Calculated properties

Compound, Space group, Case, Method, Remark, Result
HfO4Zr, "Pc, no. 7", "V_Zr center, atomically ordered alloy, global-minimum geometry for each charge state q", hybrid DFT (HSE06), not checked against measurements, transition level above valence band (-2/-4) 1.98 eV
amorphous SiO2 on amorphous InGaZnO4, -, Si atom (bonded to 3 O at 1.59 to 1.62 Å and 1 Cl at 2.14 Å; bonded to the added Cl; 0.3 Å into the amorphous SiO2 from the interface) at an O vacancy with added Cl (charge +1; 0.6 Å into the amorphous InGaZnO4 from the interface) in a stack, PBEsol ΔSCF on HSE06 geometries, atoms' shifts narrowly missed their lab check; one small model of the interface; includes a wider rearrangement of the stack; the frozen core made Si's shifts 12% too large in test molecules, core-level Si 2p binding-energy shift (relative to the same atom without the defect) 0.61 eV; initial-state part of the Si 2p shift (relative to the same atom without the defect) 0.70 eV; final-state (screening) part of the Si 2p shift (relative to the same atom without the defect) -0.09 eV
reaction of HF with Ge(OH)3–SiH3 (model compound for SiGe) that cleaves the Ge–Si linkage in aqueous solution, -, "plus 3 explicit H2O, etchant conc. 1 M, proceeding associatively on a path other than the lowest found", LC-ωPBE-D3(BJ)/SMD//B3LYP-D4, this method missed its lab check; ωB97M-V's barriers for Ge and SiGe are far above those from measured etch rates, Gibbs energy barrier at 25 °C (largest rise from the reactants or any minimum reached first) 184.4 kJ/mol
"clean Si(001)-2×1, strained by −1.5% in its plane", -, "reaction Sb (second layer) + Si (top layer) → Sb (top layer) + Si (second layer) (direct exchange between the top two layers; the two bonded atoms swap places directly, with no adatom or vacancy to help), 2.29 nm² cell", rev-vdW-DF2//r2SCAN+rVV10, not checked against measurements, activation barrier 0.49 eV; reverse barrier 1.70 eV
O vacancy decorated with 2 H atoms near the amorphous Al2O3/amorphous InGa3Zn2O8 interface, -, "1.1 Å deep in a-InGa3Zn2O8, measured from interface 1", HISS, one site in one model; one charge is only metastable; includes a wider rearrangement of the stack; the same calculation in HSE06 missed its lab check, transition level above valence band of amorphous InGa3Zn2O8 (+2/+1) 6.58 eV
CoCp(CO)2 adsorbed on bare Mo(110), -, "coverage 0.89 per nm², intact", r2SCAN+rVV10, -, shortest bond from adsorbate Co to surface Mo 2.59 Å; shortest bond from adsorbate C to surface Mo 2.09 Å; shortest bond from adsorbate O to surface Mo 2.18 Å; largest change in Co-C bond length on adsorption 0.196 Å; largest change in C-O bond length on adsorption 0.192 Å; largest change in C-C bond length on adsorption 0.022 Å
Si, -, "nearest-neighbor Al_Si–In_Si pair, minimum-energy configuration at every charge state", hybrid DFT (HSE06), the pair may not be bound, "relaxation volume (charge -2, Fermi level at the valence band top) 16.5 Å³; relaxation volume (charge -2, Fermi level at the conduction band bottom) 22.2 Å³; slope of the formation energy with tensile biaxial strain in the (001) plane (charge -2, Fermi level at the valence band top) -127 meV/%; slope of the formation energy with tensile strain under uniaxial stress along [110] (charge -2, Fermi level at the valence band top, minimum over orientations) -62 meV/%; slope of the formation energy with tensile strain under uniaxial stress along [110] (charge -2, Fermi level at the valence band top, maximum over orientations) -57 meV/%"
beta-N4Si3, -, "nearest-neighbor Al_Si–O_i pair, minimum-energy configuration at every charge state", DFT (r2SCAN), the supercell may bias an open shell's anisotropy; not checked against measurements, "slope of the formation energy with tensile biaxial strain in the (001) plane (charge 0) -146 meV/%; slope of the formation energy with tensile strain under uniaxial stress along [100] (charge 0, minimum over orientations) -51 meV/%; slope of the formation energy with tensile strain under uniaxial stress along [100] (charge 0, maximum over orientations) -38 meV/%"